DFT results

Task: estimate the r²SCAN, with a core hole result for Cs3MgInSn3 (P21/m) (element: In).
Answer: average In 3d5/2 binding energy (core-hole method) 443.37 eV and maximum In 3d5/2 BE difference between sites 0.00 eV